Computed values

Crystal, Case, Method, Remark, r(Ta-H) [angstrom], Smallest bond length d(Ta–Ta) [angstrom], Maximum Ta–Ta bond length [angstrom]
bare Ta(110) slab, "surface Ta atom (bonded to H and 10 Ta; level with the adsorbate-free surface's top heavy atom; one of 2 alike) beside the adsorbed product of the step SiH4 → SiH3* + H*, adsorbed at a surface density of 0.81 × 10¹⁴ per cm²", r2SCAN+rVV10, the product may have lower forms, 1.98, 2.76, 3.32